At the r²SCAN level, Ca$_{3}$B$_{2}$N$_{4}$ in #221 shows a net moment of 0.0 μB/atom.
At the r²SCAN+rVV10 level, Cs$_{2}$LiSbS$_{4}$ in #121 shows a density of 3.66 g/cm³ and a cohesive energy of 3.32 eV/atom.
At the HSE06 with spin-orbit coupling where it matters level, YGeSbO$_{6}$ in #149 (carriers: electrons) shows a mean electron mass of 0.42 m_e.
According to r²SCAN+rVV10, Po$_{2}$O$_{3}$(CO$_{3}$) in #36 has a volume of 14 Å³/atom.